Mg2PdO4 (Imma, orthorhombic) by HSE06 → calculated smallest direct band-gap energy E_g,dir 2.53 eV
ThNiRhH (P-6m2, hexagonal) by r2SCAN → V/N 15.2 A^3/atom
NaGaBr3 (R-3) by HSE06 → calculated bandgap energy 3.97 eV
ordered Ba0.75Sr0.25O (P6_3/mmc, hexagonal) by r2SCAN → total magnetic moment per atom 0.00 Bohr magnetons per atom
Ra2WO5 (Pna2_1, orthorhombic) by r2SCAN → V/N 16.4 A^3/atom
Rb2(N3)I (I4/mmm) by r2SCAN+rVV10 → calculated bandgap energy 4.96 eV
WRuP (Pnma, orthorhombic) by r2SCAN → formation energy from the elements -0.36 eV per atom
GdCo12B6 (R-3m, rhombohedral) by r2SCAN → highest magnetic moment on any atom 7.14 Bohr magnetons, magnetization 0.16 T, Fermi-level spin polarization magnitude 29 %, E(lowest non-FM order) − E(FM) -10 meV per magnetic atom; vs measured: ordered moment 6.9 μB (for Gd, 4 K, neutron diffraction), saturation moment per atom 0.0716 μB (4 K, at 2 T)
FeGaTe2 (C2/m, monoclinic) by HSE06 → calculated bandgap energy 0.71 eV
Ca2HfTiO6 (R3, rhombohedral) by HSE06 → calculated smallest direct band-gap energy E_g,dir 5.06 eV, bandgap calculated with spin–orbit coupling (SOC) 4.98 eV
K2NaCu3P2 (R-3m, rhombohedral) by r2SCAN, without spin-orbit coupling, averaged at 300 K → mean hole effective mass m_h* 1.60 m0
Sc2Rh3Zn (P-3m1, trigonal) by phonons alone in r2SCAN, at 300 K → electron MFP at 300 K from r²SCAN 30.1 nm
CHAsO (Cmc2_1, orthorhombic) by HSE06 → calculated smallest direct band-gap energy E_g,dir 3.84 eV
ErMgGa3 (Cmcm, orthorhombic) by r2SCAN (remark: 4f moments left out) → total magnetic moment per atom 0.00 Bohr magnetons per atom
TbRu2P2 (I4/mmm, tetragonal) by PBEsol, at 300 K with vibrations → vibrationally corrected PBEsol equilibrium volume at 300 K 15.42 A^3/atom
Y2AsTe (P6_3/mmc, hexagonal) by r2SCAN → room-temperature resistivity 27.6 μΩ cm